First-principles data

With r2SCAN with HSE06 band edges, we obtain for Br on O's site in Zn2SnO4 in P4122 (on the 8d site with 3 Zn + 1 Sn neighbours at a mean 2.04 Å, in the growth that favours it most, with chemical potentials relative to the elements of -1.33 eV for Br and -2.81 eV for O) (remark: not converged with the cell's size; not checked against measurements) an E_f(q = +1, E_F = E_VBM) of -0.92 eV and a defect formation energy E^f for a mid-gap Fermi level of 0.72 eV.
Calculations on the elementary step CH₂CHCHCHO* + * → CH₂CHCHCO* + H* on Rh(111) with rev-vdW-DF2 (remark: this method missed its lab check) yield a barrier height from the adsorbed reactant to the transition state of 0.29 eV.
Calculations on the antipolar Pbca phase of Hf₀.₅Zr₀.₅O₂ with Y substituted on 6.25% of the cation sites and 1.56% of the O sites vacant for charge compensation (on a (111) polar-phase template at +3% epitaxial strain, in its own energetically favored orientation, one Hf₁₅Zr₁₅Y₂O₆₃ quasirandom configuration) with DFT (PBEsol) (remark: not checked against measurements) yield a min(a_pc, b_pc, c_pc) of 5.100 Å, an intermediate axis length of the pseudocubic unit cell of 5.143 Å and a length of the longest pseudocubic cell edge of 5.295 Å.
Calculations on a freestanding [100]-oriented nanowire, 0.64 nm in diameter, of PtSi in Pnma (12-atom Pt₆Si₆ repeat unit, axial transport at 300 K) with RPBE on rescaled r2SCAN geometries (remark: not checked against measurements; partly reconstructed from the ideal cut) yield a G_ball (ΔE_F = -0.2 eV) of 1.35 G₀, a G_ball (ΔE_F = -0.1 eV) of 0.230 G₀, a G_ball (ΔE_F = +0.1 eV) of 0.326 G₀ and a G_ball (ΔE_F = +0.2 eV) of 1.74 G₀.
Calculations on Sc-doped wurtzite AlN with Sc on 16.7% of cation sites, filling adjacent (0001) planes one after another (no applied stress or strain, Al₄₀Sc₈N₄₈ cell, mono-domain) with hybrid DFT (HSE06) yield a piezoelectric stress coefficient e33 of 1.56 C/m², a piezoelectric stress coefficient e31 of -0.56 C/m², a piezoelectric stress coefficient e15 of -0.35 C/m² and an effective piezoelectric stress coefficient e31,f of a clamped film of -1.16 C/m².
Calculations on random fcc Cu₀.₇₅Pt₀.₂₅ alloy with an intrinsic stacking fault on (111) (no solute enrichment or depletion) with RPBE on r2SCAN geometries (remark: the same calculation in r2SCAN missed its lab check) yield an excess energy of the fault per unit area of 57.1 mJ/m².
With optB88-vdW//rev-vdW-DF2, we obtain for the reaction AlBrCl* → AlCl* + Br* on Al-terminated Al3Ti(110) (remark: this method puts whole depositions too far uphill) a reaction energy with each species adsorbed separately of 0.30 eV.
Calculations on gaseous PbF (name: lead monofluoride) with ωB97M-V//ωB97X-D3(BJ) yield a Pb 6p character of the excess-electron orbital in the relaxed anion of 95 % and a r.m.s. radius of the attached electron's orbital in the geometry-optimised anion of 2.2 Å.
Calculations on tetrakis(dimethylamido)hafnium adsorbed on a full inhibitor layer of ethanol (bound by EtOH + OH* → C2H5O* + H2O; 5.4 per nm²), less one molecule per cell, on amorphous Al₂O₃ surface with an OH density of 7.2 nm⁻² (1.11 nm² surface unit cell, gas-phase pressure of 10 Pa) with transition-state theory on ωB97M-V//r2SCAN+rVV10 (remark: not checked against measurements; one patch of a glass that a learned potential made; the slab has a lower form; with estimated vibrations) yield a common logarithm of the fraction of sites occupied by the intact molecule at equilibrium at 250 °C, disregarding reactions of -6.5.
Calculations on N on O's site next to a vacancy of O in InGaZnO4 in P2/m (Ga and Zn ordered in rows, charge 0, spin 1/2, on the O site with 2 Ga and 2 Zn at a mean 1.99 Å and the O site with 2 Ga and 2 Zn at a mean 2.03 Å, about C1 symmetry, nucleus: O with 1 Ga at 1.93 Å and 3 In at 2.22 to 2.23 Å, 1.93 Å from the atom with the most spin) with r2SCAN on HSE06 geometries (remark: this charge is never the stable one) yield a ¹⁷O quadrupolar coupling constant C_Q of -2.59 MHz and an atomic spin population (Voronoi partitioning) of 0.067 electrons.
With r2SCAN ΔSCF on r2SCAN+rVV10 geometries, we obtain for a C atom (in C7H11HfN; bonded to H, 2 C and Hf; one of 5 alike) of the adsorbed product of the step O-H* + O-Hf(C5H5)(NMe2)2* → (O)2Hf(C5H5)(NMe2)* + HNMe2 (earlier: HfCp(NMe2)3 binds at O-H and loses NMe2 as HNMe2) on hydroxylated monoclinic ZrO₂(1̄11) surface (4.5 bridging OH/nm²) (coverage 0.75 × 10¹⁴ cm⁻²) (remark: not checked against measurements; the product may have lower forms) a BE(C 1s) − BE(C 1s of C bonded to H, 2 C and Hf in gaseous HfCp(NMe2)3) of -0.40 eV, an initial-state part of the C 1s shift (relative to C bonded to H, 2 C and Hf in gaseous HfCp(NMe2)3) of 0.45 eV and a final-state (screening) part of the C 1s shift (relative to C bonded to H, 2 C and Hf in gaseous HfCp(NMe2)3) of -0.85 eV.
With DFT (r2SCAN), we obtain for an amorphous Y₂O₃/amorphous SiO₂ heterostructure (interface ID: 1) (remark: one small model of the interface; the same calculation in HSE06 missed its lab check) a valence band offset, VBM of amorphous Y₂O₃ minus VBM of amorphous SiO₂ of 1.26 eV and a conduction band offset (CBO) of amorphous SiO₂ relative to amorphous Y₂O₃, positive if the SiO₂ CBM is higher of 0.92 eV.